First-principles data

compound; system; method; remark; result
ordinary-density a-SiO2 constructed with a bond-switching algorithm; one H2O molecule, solute at rest in its lowest-energy site in one amorphous cell, centred 2.32 Å from the nearest atom of the solute-free host, minimum solute–host separation r(H–O) = 1.85 Å; r2SCAN+rVV10; the glass is a bond-switching model; "highest harmonic frequency of the guest (host atoms fixed) 3660 cm^-1; 2nd largest harmonic wavenumber of the guest species with the host immobilized 3560 cm^-1; harmonic wavenumber ν̃ of the 3rd highest guest mode in a rigid glass matrix 1540 cm^-1; guest harm. vib. freq. (4th highest, glass fixed) 820 cm^-1; guest harm. vib. freq. (5th highest, glass fixed) 630 cm^-1; guest harm. vib. freq. (6th highest, glass fixed) 510 cm^-1"
porous low-k organosilicate glass (SiCOH) with two methyl groups per three Si atoms (simulated as Si27C18O45H54); one CO2 molecule, guest at the saddle point, in the migration bottleneck of one glass model, centred 2.39 Å from the nearest atom before gas insertion, tightest contact O to H 2.54 Å; r2SCAN+rVV10; "the glass is a bond-switching model; the gas only turns or shifts at the saddle; a lower path may be missing; the top is approximate, as no saddle converged"; guest harm. vib. freq. (7th highest, glass fixed) 40 cm^-1
amorphous Si3N4 network; one Ar atom, solute at rest in its lowest-energy site in one amorphous cell, centred 2.69 Å from the nearest atom of the solute-free host, minimum solute–host separation r(Ar–N) = 2.77 Å; r2SCAN+rVV10; a learned potential made the glass; "highest harmonic frequency of the guest (host atoms fixed) 240 cm^-1; 2nd largest harmonic wavenumber of the guest species with the host immobilized 200 cm^-1; harmonic wavenumber ν̃ of the 3rd highest guest mode in a rigid glass matrix 110 cm^-1"
amorphous Al2SiO5 network; one He atom, saddle point at the diffusion bottleneck in one simulation cell, ring of 3 Al + 3 Si + 6 O, center 1.84 Å from the nearest unperturbed host atom, closest contact d(He–O) = 2.15 Å; r2SCAN+rVV10; a learned potential made the glass; "highest harmonic frequency of the guest (host atoms fixed) 680 cm^-1; 2nd largest harmonic wavenumber of the guest species with the host immobilized 370 cm^-1"
amorphous silicon oxycarbide with 9% C and no H (modelled as Si42C10O64); one CH4 molecule, at one cell's bottleneck, in a ring of 9 Si and 9 O atoms, centred 2.44 Å from the nearest atom of the undisturbed glass, closest contact H to O 2.21 Å, at the transition state; r2SCAN+rVV10; the glass is a bond-switching model; "guest harm. vib. freq. (13th highest, glass fixed) 260 cm^-1; guest harm. vib. freq. (14th highest, glass fixed) 220 cm^-1"
CH2-bridged OSG (SiCOH) with CH2 at 25% of the bridging sites (modeled as Si32C16O48H32); one Xe atom, TS structure at the bottleneck window of one cell, a ring made up of 12 Si, 3 C and 9 O, centered 1.57 Å from the nearest atom of the guest-free glass, shortest contact r(Xe···H) = 2.62 Å; r2SCAN+rVV10; the glass is a bond-switching model; "highest harmonic frequency of the guest (host atoms fixed) 120 cm^-1; 2nd largest harmonic wavenumber of the guest species with the host immobilized 70 cm^-1"
hydrogenated amorphous silicon carbonitride (a-SiCN:H, 21 at.% H, Si46N32C26H28 cell); one CO2 molecule, solute at rest in its lowest-energy site in one amorphous cell, centred 2.24 Å from the nearest atom of the solute-free host, minimum solute–host separation r(O–H) = 2.27 Å; r2SCAN+rVV10; "the glass is a bond-switching model; bonds of the glass change; for the intact gas, which may also react with the glass; counted from a lower form of the glass"; "highest harmonic frequency of the guest (host atoms fixed) 2400 cm^-1; 2nd largest harmonic wavenumber of the guest species with the host immobilized 1350 cm^-1; harmonic wavenumber ν̃ of the 3rd highest guest mode in a rigid glass matrix 630 cm^-1; guest harm. vib. freq. (4th highest, glass fixed) 620 cm^-1; guest harm. vib. freq. (5th highest, glass fixed) 130 cm^-1; guest harm. vib. freq. (6th highest, glass fixed) 100 cm^-1"
a-SiOCN containing 11 at.% H (Si40O40N18C10H14 cell); one Cl2 molecule, solute at rest in its lowest-energy site in one amorphous cell, centred 3.25 Å from the nearest atom of the solute-free host, minimum solute–host separation r(Cl–H) = 2.90 Å; r2SCAN+rVV10; "the glass is a bond-switching model; for the intact gas, which may also react with the glass"; "highest harmonic frequency of the guest (host atoms fixed) 550 cm^-1; 2nd largest harmonic wavenumber of the guest species with the host immobilized 100 cm^-1; harmonic wavenumber ν̃ of the 3rd highest guest mode in a rigid glass matrix 70 cm^-1; guest harm. vib. freq. (4th highest, glass fixed) 50 cm^-1; guest harm. vib. freq. (5th highest, glass fixed) 50 cm^-1; guest harm. vib. freq. (6th highest, glass fixed) 40 cm^-1"
amorphous TiO2; one H2O molecule, at one cell's bottleneck, centred 1.88 Å from the nearest atom of the undisturbed glass, closest contact H to O 1.32 Å, at the transition state; r2SCAN+rVV10; "a learned potential made the glass; for the intact gas, which may also react with the glass; the gas reacts beyond the saddle; a lower path may be missing"; "guest harm. vib. freq. (7th highest, glass fixed) 460 cm^-1; guest harm. vib. freq. (8th highest, glass fixed) 400 cm^-1"
amorphous fluorinated silicon oxide (SiOF) with 7 at.% fluorine (simulation cell Si36F8O68); one HF molecule, solute at rest in its lowest-energy site in one amorphous cell, centred 2.54 Å from the nearest atom of the solute-free host, minimum solute–host separation r(H–F) = 1.69 Å; r2SCAN+rVV10; the glass is a bond-switching model; "highest harmonic frequency of the guest (host atoms fixed) 3810 cm^-1; 2nd largest harmonic wavenumber of the guest species with the host immobilized 550 cm^-1; harmonic wavenumber ν̃ of the 3rd highest guest mode in a rigid glass matrix 510 cm^-1; guest harm. vib. freq. (4th highest, glass fixed) 190 cm^-1; guest harm. vib. freq. (5th highest, glass fixed) 70 cm^-1; guest harm. vib. freq. (6th highest, glass fixed) 60 cm^-1"
amorphous AlN network; one He atom, transition state at the bottleneck of one cell, ring of 4 Al and 4 N atoms, centered 1.69 Å from the nearest atom of the unperturbed glass, shortest He–Al distance 1.80 Å; r2SCAN+rVV10; "a learned potential made the glass; bonds of the glass change; counted from a lower form of the glass"; "highest harmonic frequency of the guest (host atoms fixed) 980 cm^-1; 2nd largest harmonic wavenumber of the guest species with the host immobilized 620 cm^-1"
a-SiBCN containing 8 at.% H (Si28B24N54C8H10 cell); one H2O molecule, TS structure at the bottleneck window of one cell, a ring made up of 4 Si, 5 B and 9 N, centered 1.78 Å from the nearest atom of the guest-free glass, shortest contact r(O···H) = 1.86 Å; r2SCAN+rVV10; "the glass is a bond-switching model; for the intact gas, which may also react with the glass; a lower path may be missing"; "highest harmonic frequency of the guest (host atoms fixed) 3730 cm^-1; 2nd largest harmonic wavenumber of the guest species with the host immobilized 3640 cm^-1; harmonic wavenumber ν̃ of the 3rd highest guest mode in a rigid glass matrix 1600 cm^-1; guest harm. vib. freq. (4th highest, glass fixed) 610 cm^-1; guest harm. vib. freq. (5th highest, glass fixed) 470 cm^-1; guest harm. vib. freq. (6th highest, glass fixed) 320 cm^-1"
borophosphosilicate glass with three B and two P to 14 Si (modelled as Si28B6P4O75); one CH4 molecule, at one cell's bottleneck, in a ring of 4 Si, 1 B, 2 P and 7 O atoms, centred 1.94 Å from the nearest atom of the undisturbed glass, closest contact H to O 2.14 Å, at the transition state; r2SCAN+rVV10; the glass is a bond-switching model; "guest harm. vib. freq. (13th highest, glass fixed) 370 cm^-1; guest harm. vib. freq. (14th highest, glass fixed) 300 cm^-1"
amorphous HfSiO4 network; one Kr atom, saddle point at the diffusion bottleneck in one simulation cell, ring of 3 Hf + 4 Si + 7 O, center 1.94 Å from the nearest unperturbed host atom, closest contact d(Kr–O) = 2.53 Å; r2SCAN+rVV10; "a learned potential made the glass; bonds of the glass change"; "highest harmonic frequency of the guest (host atoms fixed) 220 cm^-1; 2nd largest harmonic wavenumber of the guest species with the host immobilized 110 cm^-1"
amorphous Nb2O5 network; one Ne atom, solute at rest in its lowest-energy site in one amorphous cell, centred 2.77 Å from the nearest atom of the solute-free host, minimum solute–host separation r(Ne–O) = 2.82 Å; r2SCAN+rVV10; a learned potential made the glass; "highest harmonic frequency of the guest (host atoms fixed) 120 cm^-1; 2nd largest harmonic wavenumber of the guest species with the host immobilized 90 cm^-1; harmonic wavenumber ν̃ of the 3rd highest guest mode in a rigid glass matrix 70 cm^-1"
hydrogenated amorphous silicon carbonitride (a-SiCN:H, 39 at.% H, Si36N22C28H54 cell); one H2O molecule, guest at the saddle point, in the migration bottleneck of one glass model, centred 1.24 Å from the nearest atom before gas insertion, tightest contact H to N 1.76 Å; r2SCAN+rVV10; "the glass is a bond-switching model; for the intact gas, which may also react with the glass"; "guest harm. vib. freq. (7th highest, glass fixed) 310 cm^-1; guest harm. vib. freq. (8th highest, glass fixed) 210 cm^-1"
amorphous Si2N2O; one H2O molecule, at one cell's lowest site, centred 2.23 Å from the nearest atom of the undisturbed glass, closest contact H to N 1.69 Å, at rest; r2SCAN+rVV10; "a learned potential made the glass; for the intact gas, which may also react with the glass"; "highest harmonic frequency of the guest (host atoms fixed) 3540 cm^-1; 2nd largest harmonic wavenumber of the guest species with the host immobilized 2920 cm^-1; harmonic wavenumber ν̃ of the 3rd highest guest mode in a rigid glass matrix 1550 cm^-1; guest harm. vib. freq. (4th highest, glass fixed) 900 cm^-1; guest harm. vib. freq. (5th highest, glass fixed) 790 cm^-1; guest harm. vib. freq. (6th highest, glass fixed) 560 cm^-1"
organosilicate glass (SiCOH) with one methyl group to each Si (modelled as Si22C22O33H66); one triplet O2 molecule, at one cell's lowest site, centred 2.17 Å from the nearest atom of the undisturbed glass, closest contact O to H 2.57 Å, at rest; r2SCAN+rVV10; "the glass is a bond-switching model; the search can miss sites where the gas takes an electron or reacts"; "highest harmonic frequency of the guest (host atoms fixed) 1630 cm^-1; 2nd largest harmonic wavenumber of the guest species with the host immobilized 90 cm^-1; harmonic wavenumber ν̃ of the 3rd highest guest mode in a rigid glass matrix 90 cm^-1; guest harm. vib. freq. (4th highest, glass fixed) 80 cm^-1; guest harm. vib. freq. (5th highest, glass fixed) 50 cm^-1; guest harm. vib. freq. (6th highest, glass fixed) 40 cm^-1"
phosphorus-doped oxide (PSG) with 1 P per 8 Si (Si32P4O74 cell); one CH4 molecule, solute at rest in its lowest-energy site in one amorphous cell, centred 3.07 Å from the nearest atom of the solute-free host, minimum solute–host separation r(H–O) = 2.73 Å; r2SCAN+rVV10; the glass is a bond-switching model; "guest harm. vib. freq. (13th highest, glass fixed) 130 cm^-1; guest harm. vib. freq. (14th highest, glass fixed) 110 cm^-1"
a-C:H network whose H atomic fraction is 36% (represented by C96H54); one Ar atom, solute at rest in its lowest-energy site in one amorphous cell, centred 2.64 Å from the nearest atom of the solute-free host, minimum solute–host separation r(Ar–H) = 2.68 Å; r2SCAN+rVV10; the glass is a bond-switching model; "highest harmonic frequency of the guest (host atoms fixed) 100 cm^-1; 2nd largest harmonic wavenumber of the guest species with the host immobilized 70 cm^-1; harmonic wavenumber ν̃ of the 3rd highest guest mode in a rigid glass matrix 20 cm^-1"
amorphous Al2O3 network; one He atom, TS geometry at one supercell's bottleneck, ringed by 4 Al and 4 O atoms and centred 1.91 Å from the nearest atom of the empty host, with a closest He–O contact of 2.05 Å; r2SCAN+rVV10; a learned potential made the glass; "highest harmonic frequency of the guest (host atoms fixed) 790 cm^-1; 2nd largest harmonic wavenumber of the guest species with the host immobilized 690 cm^-1"
amorphous InGaZnO4 network; one He atom, solute at rest in its lowest-energy site in one amorphous cell, centred 2.2 Å from the nearest atom of the solute-free host, minimum solute–host separation r(He–O) = 2.32 Å; r2SCAN+rVV10; a learned potential made the glass; "highest harmonic frequency of the guest (host atoms fixed) 490 cm^-1; 2nd largest harmonic wavenumber of the guest species with the host immobilized 320 cm^-1; harmonic wavenumber ν̃ of the 3rd highest guest mode in a rigid glass matrix 60 cm^-1"
amorphous Si4O5N2 network; one CH4 molecule, saddle point at the diffusion bottleneck in one simulation cell, ring of 6 Si + 3 N + 3 O, center 1.97 Å from the nearest unperturbed host atom, closest contact d(H–O) = 1.89 Å; r2SCAN+rVV10; a learned potential made the glass; "guest harm. vib. freq. (7th highest, glass fixed) 1370 cm^-1; guest harm. vib. freq. (8th highest, glass fixed) 1340 cm^-1; guest harm. vib. freq. (9th highest, glass fixed) 1330 cm^-1; guest harm. vib. freq. (10th highest, glass fixed) 560 cm^-1; guest harm. vib. freq. (11th highest, glass fixed) 450 cm^-1; guest harm. vib. freq. (12th highest, glass fixed) 440 cm^-1"
amorphous GeS2 network; one H2 molecule, solute at rest in its lowest-energy site in one amorphous cell, centred 3.12 Å from the nearest atom of the solute-free host, minimum solute–host separation r(H–S) = 2.98 Å; r2SCAN+rVV10; a learned potential made the glass; "highest harmonic frequency of the guest (host atoms fixed) 4310 cm^-1; 2nd largest harmonic wavenumber of the guest species with the host immobilized 300 cm^-1; harmonic wavenumber ν̃ of the 3rd highest guest mode in a rigid glass matrix 250 cm^-1; guest harm. vib. freq. (4th highest, glass fixed) 230 cm^-1; guest harm. vib. freq. (5th highest, glass fixed) 230 cm^-1; guest harm. vib. freq. (6th highest, glass fixed) 190 cm^-1"